Computed values

Compound; Symmetry; System; Method; Result
SiSn; P6_3mc; under biaxial strain of +1% in the (0001) plane, other dimensions fixed; PBE; lowest q = 0 optical phonon frequency ν_opt (minus sign if imaginary) 45.77 cm^-1
Cu2TlSe2 (copper thallium selenide); I4/mmm; -; PBEsol; lowest q = 0 optical phonon frequency ν_opt (minus sign if imaginary) 40.42 cm^-1
HfZr2TaN4 (hafnium zirconium tantalum nitride); P3m1; -; PET-OMAD-S (machine-learned potential); lowest q = 0 optical phonon frequency ν_opt (minus sign if imaginary) 50.99 cm^-1
galena (lead(II) sulfide); -; +2.4% strain along the [001] axis, no transverse cell relaxation; r2SCAN; lowest q = 0 optical phonon frequency ν_opt (minus sign if imaginary) -44.88 cm^-1
wurtzite tin carbide; -; -; MACE-MPA-0 (machine-learned potential); lowest q = 0 optical phonon frequency ν_opt (minus sign if imaginary) 86.28 cm^-1
InLiO (indium lithium oxide); P4/mmm; pressurized to 5 GPa; PET-MAD-S 1.6 (machine-learned potential); lowest q = 0 optical phonon frequency ν_opt (minus sign if imaginary) 144.2 cm^-1
Ni9Pt2Co intermetallic; P4/mmm; -; MACE-MPA-0 (machine-learned potential); lowest q = 0 optical phonon frequency ν_opt (minus sign if imaginary) 83.63 cm^-1
Zr2HfS6 (zirconium hafnium sulfide); P-3m1; -; r2SCAN; lowest q = 0 optical phonon frequency ν_opt (minus sign if imaginary) 53.94 cm^-1
LiScS2 (lithium scandium sulfide); R-3m; -; PBEsol; "lowest q = 0 optical phonon frequency ν_opt (minus sign if imaginary) 193.9 cm^-1; mean electronic dielectric constant ε∞ 7.200"
zinc-blende mercury selenide; -; ε_biax = +2.4% in the (111) plane; Stillinger-Weber (force field); lowest q = 0 optical phonon frequency ν_opt (minus sign if imaginary) 208.6 cm^-1
PtNi6Al intermetallic; P4/mmm; -; EAM (force field); lowest q = 0 optical phonon frequency ν_opt (minus sign if imaginary) 113.0 cm^-1
InZnAlO4 (indium zinc aluminum oxide); R3m; -; PBEsol; lowest q = 0 optical phonon frequency ν_opt (minus sign if imaginary) 66.08 cm^-1
HfSnC2 (hafnium tin carbide); P3m1; -; PET-OMat-S (machine-learned potential); lowest q = 0 optical phonon frequency ν_opt (minus sign if imaginary) 40.97 cm^-1
Nb2CN; P-3m1; ε_biax = +2% in the (0001) plane; PBE; lowest q = 0 optical phonon frequency ν_opt (minus sign if imaginary) 153.8 cm^-1
Na2AgF4; Cmmm; -; SevenNet-0 (machine-learned potential); lowest q = 0 optical phonon frequency ν_opt (minus sign if imaginary) -96.41 cm^-1
Cu2PbTiO4 (copper lead titanium oxide); I-4m2; -; MACE-MPA-0 (machine-learned potential); lowest q = 0 optical phonon frequency ν_opt (minus sign if imaginary) -168.3 cm^-1
silver antimony sulfide; R3m; -; PBE; lowest q = 0 optical phonon frequency ν_opt (minus sign if imaginary) 26.08 cm^-1
Al2AsSb; P3m1; +2% uniaxial deformation along [1-100]; LDA; lowest q = 0 optical phonon frequency ν_opt (minus sign if imaginary) 39.90 cm^-1
triiron silicide; Pm-3m; -; PBEsol; lowest q = 0 optical phonon frequency ν_opt (minus sign if imaginary) 213.7 cm^-1
1T-NbTe2; P-3m1; +3% biaxial strain in the (0001) plane; PBE+D3(BJ); lowest q = 0 optical phonon frequency ν_opt (minus sign if imaginary) 111.4 cm^-1
ZnMgFeH6 (zinc magnesium iron hydride); F-43m; -; MACE-MPA-0+D3(BJ) (machine-learned potential); lowest q = 0 optical phonon frequency ν_opt (minus sign if imaginary) 101.4 cm^-1
Si3Ge5; Pmm2; -; Tersoff (force field); lowest q = 0 optical phonon frequency ν_opt (minus sign if imaginary) 116.4 cm^-1
Sn3Ge7C2; Cm; -; PET-OMAD-S (machine-learned potential); lowest q = 0 optical phonon frequency ν_opt (minus sign if imaginary) 34.98 cm^-1
WC-type niobium nitride; -; pressurized to 12 GPa; r2SCAN; lowest q = 0 optical phonon frequency ν_opt (minus sign if imaginary) 549.9 cm^-1